Computed values

(110) γ-copper(I) iodide surface, 8.4 Å thick layer by r²SCAN → surface energy per unit area 0.1 J/m^2
(001) orthorhombic Ta₂WGe₆ surface in C222, 20.1 Å thick layer by MACE-MPA-0 (machine-learned potential) → surface energy per unit area 1.4 J/m^2